Computed values

MACE-MPA-0 (machine-learned potential) predicts that MnFePtGa in F-43m has a volume of 13.8 Å³/atom.
vdW-DF2 predicts that Bi4Te4SeS in P2/m has a lowest optical phonon at the zone centre (negative if imaginary) of 28.47 cm⁻¹.
MS-B86bl gives CaIn3 in Fm-3m a calculated band gap of 0.00 eV.
RS-DDH predicts that chalcopyrite CuGaTe2 (+1.5% uniaxial deformation along [001]) has a calculated smallest direct gap of 1.013 eV. In the lab, unstrained CuGaTe2 (chalcopyrite, I-42d) shows a band gap of 1.2 eV (300 K).
optB88-vdW gives TaRu5Si4 in P4/mmm (+1.5% biaxial strain in the (110) plane) a density of states within about 0.2 eV of the Fermi level of 0.403 states/eV per atom and a mean in-plane stress, positive in tension of 4.102 GPa.
DFT-r2SCAN predicts that Tl2NiBr5 in I4mm has a formation energy of -0.82 eV/atom.
PET-OMat-S (machine-learned potential) predicts that VW2 in C2/m (remark: without LO-TO splitting) has a highest zone-center phonon of 282 cm-1.
DFT-r2SCAN gives Ba4Mg2BiAsSb2 in Pm a calculated band gap of 0.88 eV.
DFT-HSE06 gives La6MnZnN2 in I4/mmm (biaxially strained by +1.2% in the (110) plane) a magnetic moment of 0.21 μB/atom.
rev-vdW-DF2 predicts that Pb2SnI6 in R-3m has a formation energy of -0.91 eV/atom.
DFT-HSE06 predicts that Au2AgZn in R-3m has a formation energy of -0.11 eV/atom.
LAK predicts that YRh2NiB in P4/mmm (+1% uniaxial strain along [100]) has a density of states within about 0.2 eV of the Fermi level of 0.061 states/eV per atom.
HSE03 gives TaCo2B2 in I4/mmm (biaxially strained by -1.5% in the (110) plane) a calculated band gap of 0.00 eV.
AM05 gives Hf2TiAlC4 in Pmmm a density of states within about 0.2 eV of the Fermi level of 0.325 states/eV per atom.
DFT-r2SCAN predicts that Sn2Te in P63/mmc has a resistivity times mean free path, ρλ (along c) of 19.16 10⁻¹⁶ Ω m².
DFT-PBEsol predicts that MnAu2Ga in Fm-3m has a formation energy of -0.08 eV/atom.
MACE-MPA-0 (machine-learned potential) gives AgZnAsO4 in I-4 (biaxially strained by -0.75% in the (001) plane) a volume of 15.6 Å³/atom.
DFT-r2SCAN gives BaSr2Lu4O9 in R3 a mean electronic relative permittivity of 3.839, a long-wavelength refractive index (mean over directions) of 1.959 and a birefringence (extraordinary less ordinary index) of 0.029.
DFT-r2SCAN predicts that Ba3Ca3Bi2SbH3 in R32 (external pressure of 2 GPa) has a volume of 27.6 Å³/atom.
HSE06+D3 predicts that SiSSe in C2/m has a calculated smallest direct gap of 3.834 eV.
DFT-r2SCAN predicts that Li3TaSe4 in P-43m has a hole mass (harmonic mean over directions) of 1.632 m_e.
DFT-HSE06 predicts that SnPb3Se3Te in R3m has a lowest optical phonon at the zone centre (negative if imaginary) of 34.95 cm⁻¹.
HISS gives SnSiGe3O9 in C2 a highest zone-centre vibration of the computed cell of 1018 cm⁻¹.
DFT-HSE06 gives TaRuAgNi in Pmmm (remark: doubtful: it includes the strain energy of another functional's geometry) a formation energy of -0.02 eV/atom.